DFT results

According to GGA-PBEsol, Zn₃Hg₂S₅ (space group R3m) (remark: without LO-TO splitting) has a highest optical phonon frequency at Γ of 334 cm-1.
At the GGA-PBE level, a high-pressure rhombohedral KO₃Cl(112̄0) slab (11.4 Å film) shows an E_vac − E_CBM of 1.1 eV.
According to MACE-MPA-0 (machine-learned potential), a neutral vacancy on the Si sublattice in Lu₂Si₂O₇ (space group C2/m) (33-atom cell, from the pure elements) has a defect formation enthalpy ΔHf of 15.3 eV.
According to GGA-PBE, Cd₆Mg₂S₃Se₅ (space group Cm) has a unit-cell parameter a of 28.78 angstrom, a b lattice parameter of 4.285 angstrom, a c lattice constant of 7.422 angstrom, a ρ_calc of 4.559 g/cm^3, a mean NN distance of 2.578 angstrom and a conventional-cell β of 104.9 degrees.
According to GGA-PBE, BaPbTi2O6 (space group I4mm) has a V/N of 14 Å³/atom.
At the r²SCAN level, a MoTaC₂(112̄0) slab (space group P6̄m2) (8.9 Å film) shows a mean NN distance of 2.118 angstrom, a film thickness (nucleus to nucleus) of 7.292 angstrom and a closest atom–atom distance of 1.992 angstrom.
At the MACE-MPA-0 (machine-learned potential) level, ZrTiSr₂O₆ (space group P4/mcc) shows a V/N of 13 Å³/atom.
At the GGA-PBEsol level, InHClF (space group Pmmm) shows a calculated bandgap of 0.0 eV.
At the PBE+D3(BJ) level, Al₃Cu₂ (space group P3̄m1) (remark: doubtful: the k-mesh, or the interpolation on it, may be too coarse) shows a density of states within about 0.2 eV of the Fermi energy of 0.284 states/eV per atom.
According to GGA-PBE, a sheet of MgFeClI2Br has a highest spin magnetic moment among all atomic sites of 3.425 Bohr magnetons.
According to PBE+D3, an AlGaO₃(0001) slab (space group R3̄) (4.5 Å film) has an E_vac − E_VBM of 6.0 eV.
At the HSE06@PBE level, a GeSiO₄(110) slab (space group C222₁) (5.0 Å film) shows a calculated direct gap Eg,dir of 6.164 eV.
According to GGA-PBEsol, a neutral N-on-C antisite in Mo₃CrC₂N₂ (space group P6̄m2) (32-atom cell, from the pure elements) has a defect formation enthalpy ΔHf of -1.1 eV.
At the rev-vdW-DF2 level, GeSb2Se2Te2 (space group R3m) shows a V/N of 28 Å³/atom.
According to GGA-PBEsol, B substituting for C (site 5 of 5) in Hf2Si3C5 (space group P3m1) (1 in 15) has a substitution energy of 1.4 eV.
According to r²SCAN, Bi substituting for Sn in SnSi3O8 (space group Immm) (1 in 4) has a substitution energy of 5.1 eV.
According to MACE-MPA-0 (machine-learned potential), a 2D sheet of BiSbI₆ has a formation energy of -0.6 eV per atom.
According to HSE06@PBE, the (100) surface of GaNO4 (space group I-4) (9.1 Å film) has an E_vac − E_VBM of 9.2 eV.
According to r²SCAN, a Mg substitutional on Sc in Ir₇Sc₄Si₆ (space group Im3̄m) (1 in 8) has a unit-cell parameter a of 8.015 angstrom, a mean dopant–neighbour distance over the 12 closest atoms of 2.847 angstrom and a volumetric strain based on volume per atom of -0.313 %.
According to r²SCAN+D3(BJ), AlGa₄P₅ (space group Imm2) has a V/N of 20 Å³/atom.
At the DFT-LDA level, spinel CdIn2O4 (space group Fd-3m) shows a calculated bandgap of 0.9 eV.
At the DFT-LDA level, a Ni₂GeSi(110) slab (space group Pmm2) (9.0 Å film) shows a WF of 4.8 eV.
At the HSE06@PBE level, a neutral Al-on-In antisite (site 3 of 5) in AlIn₅P₆ (space group P1) (24-atom cell) shows a calculated largest gap near EF of 1.823 eV and a calculated HOMO-LUMO energy gap ΔEHL of 1.823 eV.
According to GFN1-xTB (tight binding), Cu₆BrCl₅ (space group P31m) has an effective mass of electrons of 0.39 m_0.
According to MACE-MPA-0 (machine-learned potential), Ti₃GeAs₄O₂ (space group P1) (remark: doubtful) has a formation energy of -1.0 eV per atom.
According to r²SCAN, a SiGe₅(100) slab (space group I4̄m2) (4.0 Å film, hydrogen-capped) has an E_vac − E_VBM of 5.1 eV.
At the GGA-PBEsol level, NbTaTl₆Se₈ (space group P4̄3m) shows a hole eff. mass (directional harmonic avg.) of 0.662 m_0, a ΔE_mix vs. I4̄3m Tl₃NbSe₄ and I4̄3m Tl₃TaSe₄ of 0.046 meV atom⁻¹ and a frequency of the highest optical mode at Γ in the computed cell of 313.5 cm-1.
According to PW91, a Co₄ZrCaSi₄(010) slab (space group C2/m) (5.7 Å film) (remark: doubtful: it includes the strain energy of another functional's geometry) has a surface energy per unit area of 2.2 J/m^2.
According to SCAN, FeSc₆Sb₂ (space group P6̄2m) has a calculated bandgap of 0.0 eV.
At the DFT-LDA level, TiWHf₂O₈ (space group Cmmm) shows a unit-cell parameter a of 6.637 angstrom, a b lattice parameter of 6.729 angstrom and a c lattice constant of 6.131 angstrom.
At the SevenNet-0 (machine-learned potential) level, a neutral Al vacancy (site 2 of 2) in D022 VAl3 (space group I4/mmm) (36-atom cell, V-rich) shows a defect formation enthalpy ΔHf of 1.0 eV.
According to GGA-PBEsol, a neutral Ga-on-As antisite in luzonite-type GaIn₃As₄ (space group P4̄3m) (32-atom cell) (remark: doubtful: the moment doesn't fit the electron count, so bands are partly filled on this k-mesh) has a calculated HOMO-LUMO energy gap ΔEHL of 0.000 eV.